Pb3CaO2Po2 [Imma]; GGA-PBEsol; ΔE_mix vs. P4/nmm Pb2OPo and P4/nmm Ca2OPo: 71.26 meV atom⁻¹